DFT (LDA) predicts that Hf4SSe7 (P3m1) (+2% biaxial strain in the (0001) plane, other dimensions held) has an E_strained − E_unstrained of 7.691 meV per atom and a direction-averaged in-plane stress σ_ip (positive for tension) of 2.865 GPa.
vdW-DF-cx gives CdHgSSe (Pmm2) (+3.6% biaxial strain in the (001) plane, other dimensions held) an E_strained − E_unstrained of 26.62 meV per atom and a direction-averaged in-plane stress σ_ip (positive for tension) of 4.096 GPa.
DFT-PBE predicts that the sodium lithium copper oxide NaLiCu2O4 (P-1) (+0.5% biaxial strain in the (010) plane) has an E_strained − E_unstrained of 0.101 meV per atom and a direction-averaged in-plane stress σ_ip (positive for tension) of 0.567 GPa.
SevenNet-l3i5 (machine-learned potential) gives GePt2Si (P2_1/m) (+2.25% shear strain between [010] and [001]) an E_strained − E_unstrained of 0.701 meV per atom and a shear component of the stress tensor of 0.610 GPa.